First-principles data

- low-density a-InGaZnO₄ (ρ = 4.75 g/cm³), O atom (bonded to 2 Ga and 1 Zn; 3.04 Å from the defect) at interstitial H (charge -1; as a hydroxyl; nearest metals Zn at 2.6 Å, Zn at 2.7 Å, In at 3.0 Å, Ga at 3.5 Å and In at 3.8 Å): DFT (r2SCAN) (remark: not checked against measurements; a learned potential made the glass; the structure isn't a minimum in HSE06; metals trap two of the electrons, and in HSE06 such forms are almost never as stable as charge +1; includes a lasting rearrangement of the glass; without the cell's charged background, about 0.2 eV higher per unit of positive charge; with the core hole its sign may differ) initial-state ΔBE(O 1s) vs. the O mean in the defect-free film 0.04 eV, change in the atom's initial-state O 1s binding energy on introducing the defect 0.02 eV
- amorphous Ga-Zn mixed oxide with a molar Ga-to-Zn ratio of 1:1, O atom (bonded to 2 Ga and 1 Zn; to 2 Ga and 2 Zn without the defect; 3.06 Å from the defect) at an O vacancy holding one H (charge +1; as H on metal; the missing O was bonded to 2 Ga and 1 Zn; nearest metals Ga at 1.6 Å, Ga at 2.0 Å, Zn at 2.5 Å, Zn at 3.1 Å and Zn at 3.3 Å): DFT (r2SCAN) (remark: not checked against measurements; a learned potential made the glass; without the cell's charged background, about 0.2 eV higher per unit of positive charge; with the core hole its sign may differ) initial-state ΔBE(O 1s) vs. the O mean in the defect-free film -0.23 eV, change in the atom's initial-state O 1s binding energy on introducing the defect -0.71 eV